crystal; space group; method; volume per atom [A^3/atom]
WCuAl; Fmmm; HSEsol; 14.0